DFT results

a rearranged form of fluorinated α-Al2O3(1-102), with terminal F and bridging F, after adsorbing 1.6 HF per nm² (1.22 nm² cell) was studied in r2SCAN+rVV10 (remark: a rebuilt layer, which a real surface needn't reach; from a provisional projection), where its mean F-Al ICOHP (added F bonded to 1 Al) equals -7.72 eV and its mean F-Al bond order ICOBI (added F bonded to 1 Al) equals 0.67.